First-principles data

* α-phase Ga$_{2}$O$_{3}$ (R-3c) where Si occupies 1.56% of the Ga sites, dopant density 6.5 × 10²⁰ cm⁻³, periodic dopants in the neutral charge state, lattice vectors of the r2SCAN-relaxed undoped host, spin-orbit effects omitted: TASK on r2SCAN geometries (remark: not checked against measurements) scattering potential of the dopant for conduction electrons (product of cell volume and r.m.s. matrix element, wave vector change 0.59 Å⁻¹, 1.04 eV from the band edge) 14 eV Å³